Simulation summary

Within PET-OMat-S (machine-learned potential), Ca2InGaN2 [P4mm, No. 99] is found to have a c44 of 52.36 GPa, a Poisson's ratio ν_H in the Hill approximation of 0.229, a longitudinal sound velocity v_l (polycrystalline) of 5.433 km s⁻¹, a polycrystalline transverse sound velocity of 3.223 km s⁻¹ and a Debye temperature from elastic constants of 409.3 K.
Y2ScNa3O6 [C2/m, No. 12] (at the lattice parameters of Y2ScCu3O6) was studied in DFT-HSE06, where its computed electronic band gap equals 3.51 eV.
CaPdF6 [Fm-3m, No. 225] (biaxially strained by +1% in the (111) plane) was studied in DFT-r2SCAN (remark: without LO-TO splitting), where its highest Γ-point phonon frequency equals 631 cm⁻¹.
Ti6RuTe2 [P-62m, No. 189] was studied in DFT-PBEsol, where its K_0 equals 136 GPa.
Within PET-MAD-S 1.6 (machine-learned potential), GeSiS4 [I-4, No. 82] is found to have an arithmetic mean of the Voigt and Reuss shear moduli of 18.43 GPa, an aggregate Young's modulus Y (VRH) of 45.17 GPa, a c11 of 50.58 GPa, a c12 of 1.60 GPa, a c13 of 26.50 GPa and a c33 of 48.30 GPa.
Mg2CdZn2Se5 [I-4m2, No. 119] was studied in DFT-r2SCAN, where its calculated density equals 4.506 g/cm^3, its mean nearest-neighbour distance equals 2.518 Å, its a equals 4.138 Å, its lattice parameter c equals 29.55 Å and its average distance from the Se site to its 4 nearest neighbors equals 2.544 Å.
Sc3ZnAl2 [P4/mmm, No. 123] was studied in PET-MAD-S 1.6 (machine-learned potential), where its ΔE_f equals -0.48 eV per atom.
Within DFT-r2SCAN, chalcopyrite cadmium tin arsenide (remark: doubtful: differences from other cells or methods may come from unequal k-meshes, smearings or other settings; without LO-TO splitting) is found to have a highest Γ-point phonon frequency of 226 cm⁻¹.
Cs2Rb3AgO2Te [Pmm2, No. 25] was studied in DFT-PBEsol (remark: doubtful), where its average ε_∞ equals 3.663 and its static refractive index n(0) averaged over directions equals 1.914.
Mg2CdZnO4 [R3m] (+3% uniaxial strain along [0001]) was studied in DFT-PBEsol, where its computed electronic band gap equals 1.28 eV.
Within DFT-r2SCAN, RhAuSn2 [P-3m1, No. 164] (at the lattice parameters of NiAuSn2) is found to have a room-temperature resistivity of 10.1 μΩ cm.
Cs2Bi2O5 [P1] was studied in MACE-MPA-0 (machine-learned potential), where its V/N equals 24.3 A^3/atom.